Simulation summary

orthorhombic Zr$_5$Ga$_2$Sn$_2$ intermetallic (space group Cmce, #64) / r2SCAN meta-GGA / volume: 21.7 Å³/atom
In2SnBi (space group P4/mmm) / r2SCAN+rVV10 / volume: 27.6 Å³/atom
orthorhombic C$_7$H$_{16}$N$_2$O$_9$ (space group P2$_1$2$_1$2, #18) / r2SCAN+rVV10 / volume: 8.4 Å³/atom
monoclinic SrAgScTe$_3$ (strontium silver scandium telluride) (space group P2$_1$/m, #11) / r2SCAN+rVV10 / volume: 29.3 Å³/atom